First-principles data

| crystal | symmetry | system | functional | remark | result |
|---|---|---|---|---|---|
| PdSnSe2 | - | (11-20) film, about 8 Å thick (on the ordered crystal's own axes) | r2SCAN | - | work function φ 4.57 eV |
| BeMgP4Sn2 | I-4, no. 82 | zinc at the magnesium position (Zn_Mg), 1-in-4 replacement | TPSS | doubtful: it includes the strain energy of another functional's geometry | substitution energy E_sub 0.67 eV |
| LaP2Rh2 | P3221, no. 154 | neutral vacancy on the lanthanum sublattice (V_La), 30-atom host supercell | r2SCAN | - | mean radial displacement of the defect's first coordination shell (positive outward) -0.035 Å; maximum displacement of a host atom from its unrelaxed position 0.120 Å |
| WB4 | P63/mmc | neutral W vacancy, 40-atom cell | r2SCAN | - | mean radial displacement of the defect's first coordination shell (positive outward) 0.002 Å; maximum displacement of a host atom from its unrelaxed position 0.047 Å |
| AuNiSn2 | Pmmn, no. 59 | (100)-oriented surface, 3.8 Å thick film | PBEsol | - | work function φ 4.53 eV |
| Zr2GaSe3S | C2/m | - | BLYP | doubtful: it includes the strain energy of another functional's geometry | ΔE_mix vs. P2/m Zr2GaSe4 and P2/m Zr2GaS4 4.310 meV/atom |
| RuI3 (ruthenium triiodide) | - | two-dimensional crystal | mBEEF | doubtful | work function φ 5.63 eV |
| AgIn4 | I4/m, no. 87 | (100)-oriented surface, 3.4 Å thick film | r2SCAN | doubtful: it includes the strain energy of another functional's geometry | surface energy σ 0.52 J m-2 |
| Al14GeP10Sb5 | C2 | - | PBEsol | doubtful: the moment doesn't fit the electron count, so bands are partly filled on this k-mesh | calculated widest band gap in the vicinity of the Fermi level 0.628 eV; calculated highest occupied to lowest unoccupied eigenvalue gap 0.000 eV |
| C2Hf3Si | P63/mmc, no. 194 | - | PET-MAD-S 1.6 (machine-learned potential) | - | G_Hill 107.2 GPa; modulus of elasticity (Hill average) 266.4 GPa; stiffness matrix element C11 309.3 GPa; stiffness matrix element C12 105.3 GPa; stiffness matrix element C13 118.4 GPa; stiffness matrix element C33 254.7 GPa |
| LaAuS2 | Pmma | (001) surface, 17.3 Å film | PBEsol | - | calculated minimum direct band gap 0.339 eV |
| AlBa | R-3m, no. 166 | thallium at the aluminum position (Tl_Al), 1-in-14 replacement | PBEsol | - | substitution energy E_sub -0.12 eV |
| PdPt5Zn2 | Pbam, no. 55 | - | r2SCAN | - | cell length a 5.504 Å; b-axis length 11.01 Å; unit-cell edge length c 3.892 Å |
| triclinic bismuth orthotantalate | - | carbon at the oxygen position (C_O) (site 2 of 8), 6.25% C substitution | TASK | - | total spin magnetic moment of the cell 1.995 Bohr magnetons; largest local spin magnetic moment μ_spin 0.810 Bohr magnetons |
| RbMnCl3 (rubidium trichloromanganate) | P4/mbm, no. 127 | - | PBEsol | not the ground state | cell volume per atom 24.8 Å³ per atom |
| B4Co4Fe3Ni | Cmm2, no. 35 | neutral nickel-on-iron antisite defect (Ni_Fe) (next to 4 B, 8 Co, 2 Fe and 1 Ni), 36-atom host supercell | r2SCAN | - | electronic density of states near the Fermi level (within about 0.4 eV) 0.547 states/eV per atom; DOS spin polarization near EF -52.35 %; total spin magnetic moment of the cell 36.09 Bohr magnetons; largest local spin magnetic moment μ_spin 2.600 Bohr magnetons |